First-principles data

Calculations on the oxygen vacancy with 2 neighboring O replaced by 2 N near the interface between amorphous SiO2 and amorphous InGaZnO4 (model 2) (1.2 Å into the amorphous InGaZnO4 from interface 1) with r²SCAN (remark: one site in one model; a metastable level in HSE06; the glass itself may hold the carrier; includes a wider rearrangement of the stack; the same calculation in HSE06 missed its lab check) yield a (+3/+2) charge transition level above the VBM of amorphous InGaZnO4 of 0.33 eV.
Calculations on interstitial H near the interface of amorphous HfO2 on amorphous InGaZnO4 (5.4 Å into the amorphous InGaZnO4 from interface 2, bonded to 1 O at charge +1, bonded to 1 O at charge -1) with HISS (remark: one site in one model; one charge is only metastable; the H stays a proton, with its electrons on the stack's own atoms; its depth differs with its charge; the same calculation in HSE06 missed its lab check) yield a (+1/0) charge transition level above the VBM of amorphous InGaZnO4 of 4.57 eV.